Calculated properties

formula	symmetry	system	method	remark	result
ScIr2In	Fm-3m, No. 225	neutral Sc_{In}, 32-atom simulation cell, with respect to the elemental phases	DFT-HSE06	doubtful: it includes the strain energy of another functional's geometry	defect formation energy -1.61 eV
Ge2SSe	-	neutral Se vacancy in a sheet, 32-atom cell	DFT-r2SCAN	-	electron affinity 3.75 eV
FrCrN2	Fd-3m	Ta substituting for Cr, 1 in 8	optB88-vdW	-	density of states within about 0.4 eV of the Fermi level 0.429 states/eV per atom
PtPdAgAl	P4mm, No. 99	neutral Pt_{Al}, 32-atom host supercell	DFT-r2SCAN	doubtful: the result may have an error that comes from the set-up or the analysis	mean outward shift of the defect site's first shell of neighbours 0.038 Å
Hf2Ni3CuAl2	P3m1	-	vdW-DF2	-	density of states within about 0.4 eV of the Fermi level 0.599 states/eV per atom
Hf3Ge2	P4/mbm, No. 127	vanadium substituting for germanium, 1/12 substitution	HSEsol	-	density of states within about 0.4 eV of the Fermi level 0.463 states/eV per atom
Cs3TeO3F3	R3	Cl substituting for F, 1 in 9	SevenNet-0+D3(BJ) (machine-learned potential)	-	substitution energy 1.81 eV
Cr3HfTi2N6	P3m1, No. 156	neutral V_{N} (site 2 of 6), 48-atom host supercell	DFT-HSE06	-	density of states within about 0.4 eV of the Fermi level 0.223 states/eV per atom; spin polarisation near the Fermi level 0.73 %; net spin moment of the cell 32.68 μB; largest spin moment on one atom 2.683 μB